DFT results

PBEsol run on Cd2Al5(100) surface in I4/mmm, #139, 5.9 Å slab finished: γ_surf = 0.79 J/m^2
PBEsol run on Fe3Co2Ni(100) surface in Cmmm, #65, 5.7 Å slab finished: γ_surf = 2.64 J/m^2
LDA run on Fe2CoNi in P4/mmm, (110) surface, 4.1 Å film (remark: doubtful: it includes the strain energy of another functional's geometry) finished: γ_surf = 2.44 J/m^2
PET-OMat-S (machine-learned potential) run on TaNbC2(11-20) surface in R-3m, #166, 7.9 Å slab finished: γ_surf = 2.84 J/m^2
LDA run on KMnFeAs2 in Cmme, (110) surface, 7.3 Å film (remark: doubtful: it includes the strain energy of another functional's geometry) finished: γ_surf = 1.26 J/m^2
vdW-DF-cx run on Ba3Al2Si2(010) surface in Immm, #71, 10.2 Å slab (remark: doubtful: it includes the strain energy of another functional's geometry) finished: γ_surf = 1.00 J/m^2
PBEsol run on TiTaC in R3m, (11-20) surface, 6.2 Å film finished: γ_surf = 3.47 J/m^2
LDA run on LaAlGe(110) surface in I4_1md, #109, 4.6 Å slab (remark: doubtful: it includes the strain energy of another functional's geometry) finished: γ_surf = 1.16 J/m^2